Simulation summary

PBEsol gives SrCd4Mg (space group P4/mmm) a lowest optical phonon at the zone centre (negative if imaginary) of 54.54 cm⁻¹. r2SCAN predicts that Ca3LaSe4 (space group Cmmm) (on the lattice of Sr3LaSe4) has a density of states within about 0.2 eV of the Fermi level of 0.336 states/eV per atom. r2SCAN+SOC gives Nb2Mo3 (space group R-3m) a calculated band gap of 0.00 eV. MACE-MPA-0 (machine-learned potential) gives Mn4OsGe (space group Cmmm) a lowest optical phonon at the zone centre (negative if imaginary) of 81.60 cm⁻¹. HSE06 gives InTaO4 (space group P2_12_12) a calculated band gap of 4.54 eV. PET-MAD-S 1.6 (machine-learned potential) predicts that Pb7Bi2 (space group P-31m) has a volume of 31.5 Å³ per atom. PBEsol gives CdTi2C (space group R-3m) a calculated band gap of 0.00 eV. HSE06 predicts that AlIn2N2P (space group P3m1) has a density of states within about 0.2 eV of the Fermi level of 0.068 states/eV per atom. LDA predicts that TiSn2NbSe3S5 (space group Pm) has a calculated band gap of 0.00 eV. BEEF-vdW gives AgCu2I4 (space group P-42m) (at 1 GPa) a reflectance at 589 nm of 10.50 %, a refractive index at 589 nm of 1.954, an extinction coefficient at 589 nm of 0.077, a refractive index at 193 nm of 2.591 and an extinction coefficient at 193 nm of 1.446. r2SCAN+rVV10 gives Ta5Te2 (space group I4/mmm) (remark: doubtful: it includes the strain energy of another functional's geometry) a formation energy of -0.21 eV per atom. PET-MAD-S 1.6 (machine-learned potential) predicts that NbPd (space group P4/nmm) (remark: without LO-TO splitting) has a highest zone-center phonon of 229 cm⁻¹.